Simulation summary

We ran ωB97M-V/SMD//B3LYP-D4 on aqueous-phase scission of the silicon–germanium bond in SiH2(GeH3)-GeH3 (a molecular model for SiGe) by the HF2⁻ ion (6 further explicit waters, etchant at 1 mol/L, associative path) (remark: this method missed its lab check; no saddle was found, so a constrained structure stands in for it) and found that its ΔE(TS2, Si–Ge cleavage) relative to separated reactants is 36.2 kJ mol⁻¹ and its electronic energy of the third transition state relative to the separated reactants, Si-F forms and H transfer is 50.4 kJ mol⁻¹. We ran rev-vdW-DF2 on (CH3)2NNH2 adsorbed on the Ru(0001) surface with 2.5 preadsorbed acetylacetonate ligands per nm² (1.59 nm² cell, acac: acetylacetonate) (remark: this method missed its lab check on clean surfaces; the clean surface's cell may differ in width) and found that its change in E_ads with respect to the pristine surface (positive = less strongly bound) is 0.78 eV.